DFT results

Compound & Space group & System & Theory & Remark & Specific surface energy [J/m^2] \\
\hline
orthorhombic Ga₅Co₂Ba & #71 & (100) surface, thickness t = 8.1 Å & DFT (PBEsol) & - & 1.19 \\
monoclinic BaAsF & #12 & (010) surface, thickness t = 6.7 Å & DFT (r2SCAN) & - & 0.29 \\
monoclinic AlSc₂Y₃N₆ & #12 & (010) surface, thickness t = 9.8 Å & r2SCAN+rVV10 & - & 2.51 \\
VGe2 & I4/mmm & (100) surface, 9.7 Å film & PET-OMat-S (machine-learned potential) & - & 1.51 \\
Cs2TaBr6 & Fm-3m & (110) surface, 7.5 Å film & hybrid DFT (HSE06) & doubtful: it includes the strain energy of another functional's geometry & 0.06 \\
KCuTe & P-6m2 & (11-20) surface, 19.7 Å film & SevenNet-l3i5 (machine-learned potential) & - & 0.33 \\
rhombohedral PtBa₂Si & #160 & (112̄0) surface, thickness t = 8.6 Å & r2SCAN+SOC & doubtful: it includes the strain energy of another functional's geometry & 0.55 \\
rhombohedral Au₂Ti₂C & #166 & (101̄1) surface, thickness t = 5.2 Å & PET-MAD-S 1.6 (machine-learned potential) & - & 1.69 \\
CaFeC & P4/nmm & (100) surface, 12.0 Å film & MACE-MPA-0 (machine-learned potential) & - & 1.25 \\
orthorhombic Al₂GaPAs₂ & #71 & (001) surface, thickness t = 22.7 Å & DFT (PBEsol) & - & 0.80 \\
tetragonal RhZnYGe₂ & #119 & (100) surface, thickness t = 8.0 Å & DFT (PBEsol) & - & 1.47 \\
tetragonal Ga₂PdCaGe & #107 & (100) surface, thickness t = 4.1 Å & DFT-LDA & doubtful: it includes the strain energy of another functional's geometry & 1.19 \\
Rb2AgAuH6 & I4/mmm & (100) surface, 5.8 Å film & DFT (PBEsol) & - & 0.18 \\
scheelite-type europium(II) molybdate & - & (001) surface, thickness t = 8.6 Å & DFT (PBEsol) & - & 0.54 \\
orthorhombic Ga₂InP₂Sb & #44 & (100) surface, thickness t = 8.1 Å & SevenNet-0 (machine-learned potential) & - & 0.45 \\
trigonal CaCsSbBr₆ & #149 & (112̄0) surface, thickness t = 11.0 Å & hybrid DFT (HSE06) & - & 0.15 \\
tetragonal PtRh & #141 & (110) surface, thickness t = 6.8 Å & r2SCAN+SOC & - & 2.30 \\
hexagonal Al₂PtIrMg₄ & #187 & (112̄0) surface, thickness t = 10.8 Å & rev-vdW-DF2 & doubtful: it includes the strain energy of another functional's geometry & 1.40 \\
Ca2Pt2Sn & Immm & (100) surface, 6.7 Å film & r2SCAN+SOC & doubtful: it includes the strain energy of another functional's geometry & 1.02 \\
tetragonal Al₈Si & #139 & (101) surface, thickness t = 10.8 Å & r2SCAN+rVV10 & - & 1.22 \\
Ca2Rh6B & Fm-3m & (111) surface, 9.3 Å film & DFT-LDA & doubtful: it includes the strain energy of another functional's geometry & 1.83 \\
Co2Ni & I4/mmm & (110) surface, 3.4 Å film & DFT (PBEsol) & - & 2.81 \\
LaPtGa2Al & Imm2 & (100) surface, 12.8 Å film & hybrid DFT (HSE06) & doubtful: it includes the strain energy of another functional's geometry & 1.35 \\
hexagonal AuYSi & #187 & (112̄0) surface, thickness t = 10.7 Å & r2SCAN+SOC & - & 1.56 \\